First-principles data

## Mn2TaGe (I4/mmm, no. 139)
r²SCAN results
Ta quadrupolar coupling magnitude: 1234 MHz
highest Ta NQR frequency: 264 MHz
Vzz(Ge): 12.0 ×10²¹ V/m²
EFG asymmetry (Ge): 0.00
Ge quadrupolar coupling magnitude: 57.0 MHz
highest Ge NQR frequency: 9.50 MHz

## Sr2NiPt2 (Immm)
r²SCAN results
Ni quadrupolar coupling magnitude: 9.32 MHz
highest Ni NQR frequency: 4.70 MHz

## HfZr4O (C2/c, no. 15)
r²SCAN results
O quadrupolar coupling magnitude: 0.270 MHz
highest O NQR frequency: 0.077 MHz

## Sc4TiAl (Cmmm)
r²SCAN results
Al quadrupolar coupling magnitude: 0.954 MHz
highest Al NQR frequency: 0.265 MHz

## Na2NiF4 (Pbca, no. 61)
r2SCAN+U results
Ni quadrupolar coupling magnitude: 14.9 MHz
highest Ni NQR frequency: 7.47 MHz

## Na2LiCaCl5 (Cmc2_1, no. 36)
r2SCAN+rVV10 results
Ca quadrupolar coupling magnitude: 0.682 MHz
highest Ca NQR frequency: 0.134 MHz

## SrMg2MoN4 (Pmn2_1, no. 31)
r²SCAN results
Mg quadrupolar coupling magnitude: 4.57 MHz
highest Mg NQR frequency: 1.37 MHz
Vzz(Mo): -6.16 ×10²¹ V/m²
EFG asymmetry (Mo): 0.40
Mo quadrupolar coupling magnitude: 3.28 MHz
highest Mo NQR frequency: 0.954 MHz

## BaSr2Ga (Cmcm)
r²SCAN results
Sr quadrupolar coupling magnitude: 23.4 MHz
highest Sr NQR frequency: 3.80 MHz
Vzz(Ga): -3.56 ×10²¹ V/m²
EFG asymmetry (Ga): 0.98
Ga quadrupolar coupling magnitude: 14.7 MHz
highest Ga NQR frequency: 8.46 MHz

## La6GeSb2Te3 (C2/m, no. 12)
r2SCAN+rVV10 results
Sb quadrupolar coupling magnitude: 23.3 MHz
highest Sb NQR frequency: 6.95 MHz

## Cs2ScV3F12 (R-3m, no. 166)
r2SCAN+U results
Sc quadrupolar coupling magnitude: 4.44 MHz
highest Sc NQR frequency: 0.951 MHz
Vzz(V): -1.34 ×10²¹ V/m²
EFG asymmetry (V): 0.96
V quadrupolar coupling magnitude: 1.68 MHz
highest V NQR frequency: 0.325 MHz

## Rb6CaCl8 (R-3)
r2SCAN+rVV10 results
Ca quadrupolar coupling magnitude: 0.124 MHz
highest Ca NQR frequency: 0.027 MHz

## CaMnF4 (P4/nbm, no. 125)
r2SCAN+U results
Mn quadrupolar coupling magnitude: 16.1 MHz
highest Mn NQR frequency: 4.83 MHz
Vzz(F): 2.76 ×10²¹ V/m²
EFG asymmetry (F): 0.04